(101) FeIr3Ga2 surface (space group P4/mmm), film thickness 11.4 Å | optB88-vdW | magnetic moment: 0.6 μB/atom
CrSCl (space group Pmmn), sheet, 1 layer | DFT-HSE06 | magnetic moment: 1.0 μB/atom
Nb2Mn2Ru2AlGa (space group P-4m2) | DFT-r2SCAN | magnetic moment: 0.2 μB/atom
(11-20) CrTiHfN3 surface (space group P3m1), film thickness 6.1 Å | HSE03 (remark: not the ground state; doubtful: the cells may be in different spin or electronic states, so their differences needn't come from the stated change) | magnetic moment: 0.3 μB/atom
Co6BSn2 (space group Fm-3m) | DFT-r2SCAN (remark: doubtful) | magnetic moment: 0.4 μB/atom
(10-10) Rb2MnHgCl6 surface (space group R-3), film thickness 8.4 Å | r2SCAN+rVV10 (remark: not the ground state) | magnetic moment: 0.5 μB/atom
(11-20) UCu2P2 surface (space group P-3m1), film thickness 5.8 Å | DFT-HSE06 | magnetic moment: 0.4 μB/atom
NdTeCl (space group P4/nmm) | TM | magnetic moment: 1.0 μB/atom
half-Heusler MnPtSn | WC | magnetic moment: 1.2 μB/atom [measured: saturation moment per atom = 1.17 μB (C1b)]
Cu2MoBr6 (space group R-3) | PBEsol+SOC | magnetic moment: 0.2 μB/atom
MnSe (space group P63mc), (10-10) surface, 10.8 Å film | DFT-r2SCAN (remark: not the ground state) | magnetic moment: 2.5 μB/atom
Ba2CaFeO6 (space group Fm-3m) | DFT-r2SCAN | magnetic moment: 0.4 μB/atom